First-principles data

Re2W2O13 in C2 by r²SCAN+U+rVV10 => magnetic moment 0.00 μ_B/atom